{"formula": "monoclinic hafnium oxide", "sg": "No. 14", "case": "interstitial H next to interstitial N, N↑ − N↓ equivalent to 1 μB at q = -1 and 0 μB at q = -2, higher-lying local minimum at q = -2", "xc": "HISS", "remark": "one charge is never the lowest (negative U); the same atoms are lower as another defect; such values missed their lab check", "photoluminescence linewidth at 0 K for recombination of a conduction-band electron with the defect in charge state -1 [eV]": 0.62}